DFT results

## silver in place of an ruthenium atom in amorphous Ru50Ti50, average over sites
PBEsol on r²SCAN geometries results
remark: not checked against measurements; a learned potential made the glass; sites were chosen for an easy hop of the host's atom
solute–vacancy binding energy for an adjacent Ru vacancy (positive = attraction): 0.06 eV

## hafnium in place of an ruthenium atom in amorphous Ru37Ta37N26, average over sites
r²SCAN results
remark: not checked against measurements; a learned potential made the glass; some hops differ from the host atom's; only 1 site gave a value; sites were chosen for an easy hop of the host's atom
solute–vacancy binding energy for an adjacent Ru vacancy (positive = attraction): -0.22 eV

## germanium in place of an ruthenium atom in amorphous Ru50Ti50, average over sites
RPBE on r²SCAN geometries results
remark: not checked against measurements; a learned potential made the glass; sites were chosen for an easy hop of the host's atom
solute–vacancy binding energy for an adjacent Ru vacancy (positive = attraction): 0.03 eV
migration barrier into a neighboring Ru vacancy: 0.42 eV

## B on Ru's site in amorphous Ru46W28N26, mean over sites
r²SCAN results
remark: not checked against measurements; a learned potential made the glass; some hops differ from the host atom's; only 1 site gave a value; sites were chosen for an easy hop of the host's atom
solute–vacancy binding energy for an adjacent Ru vacancy (positive = attraction): -0.03 eV